Simulation summary

elementary step CH3CH* + O* → CH2CH* + OH* on Mo(321) by harmonic transition-state theory on r2SCAN+rVV10//rev-vdW-DF2 (remark: the same calculation in rev-vdW-DF2 missed its lab check on barriers) => log10 of the forward rate constant in s⁻¹ at 200 °C, per site at unit coverages 1.3, log10 of the forward rate constant in s⁻¹ at 300 °C, per site at unit coverages 3.3, log10 of the forward rate constant in s⁻¹ at 400 °C, per site at unit coverages 4.7, log10 of the reverse reaction rate per site in s⁻¹ at unit coverages and 300 °C 2.5
reaction Ru(Me-amd)* + O* → Ru* + CH3NC(CH3)(O)NCH3* on Ru(10-15), Me-amd: N,N'-dimethylacetamidinate by harmonic transition-state theory on r2SCAN+rVV10//rev-vdW-DF2 (remark: the same calculation in rev-vdW-DF2 missed its lab check on barriers; the saddle has no imaginary mode on a rigid slab; the saddle is only one stage's, and another may be higher; the barrier may be too low, as DFT didn't follow the whole path; DFT didn't follow the whole path) => log10 of the forward rate constant in s⁻¹ at 200 °C, per site at unit coverages -16.4, log10 of the forward rate constant in s⁻¹ at 300 °C, per site at unit coverages -11.5, log10 of the forward rate constant in s⁻¹ at 400 °C, per site at unit coverages -8.0, log10 of the reverse reaction rate per site in s⁻¹ at unit coverages and 300 °C 0.7
Rh–ligand bond breaking in Rh(CH3NC(CH3)NCH2)(CO)2* to produce Rh(CO)2* + CH3NC(CH3)NCH2* on the Al/Rh-terminated RhAl(110) slab by harmonic transition-state theory on r2SCAN+rVV10//rev-vdW-DF2 (remark: the same calculation in rev-vdW-DF2 missed its lab check on barriers) => lg(k_fwd/s⁻¹) at 200 °C 10.3, lg(k_fwd/s⁻¹) at 300 °C 10.7, lg(k_fwd/s⁻¹) at 400 °C 11.0, log10 of the reverse reaction rate per site in s⁻¹ at unit coverages and 300 °C 4.4
elementary step SiH2I* + * → SiH2* + I* on NiSi2(111) with Si termination by harmonic transition-state theory on rev-vdW-DF2 (remark: this method missed its lab check on barriers; no saddle, as the path falls straight to the products) => lg(k_fwd/s⁻¹) at 200 °C 8.0, lg(k_fwd/s⁻¹) at 300 °C 8.7, lg(k_fwd/s⁻¹) at 400 °C 9.2, log10 of the reverse reaction rate per site in s⁻¹ at unit coverages and 300 °C 7.5